First-principles data

In2Se3-tet on Bi2Se3 was studied in HSE06 with a spin-orbit shift (remark: unreliable, as it has next to no gap), where its computed bandgap of the bottom layer equals 0.792 eV and its computed bandgap of the top layer equals 1.504 eV. 1L-Bi₂Te₂Se/1L-antimonene was studied in HSE06 with a spin-orbit shift (remark: unreliable, as it has next to no gap), where its computed bandgap of the bottom layer equals 1.466 eV and its computed bandgap of the top layer equals 0.506 eV.